Calculated properties

trigonal Zr2Sc6N in P-3m1 by DFT-r2SCAN => net magnetic moment 0.58 μB/atom
rhombohedral Zn8O14B3H3 in R32 by r²SCANh => net magnetic moment 0.00 μB/atom
monoclinic ScBaNaSi2O7 in P2_1/m by r²SCAN+rVV10 => net magnetic moment 0.00 μB/atom
chrysoberyl (Al2BeO4) by r²SCAN+rVV10 => net magnetic moment 0.00 μB/atom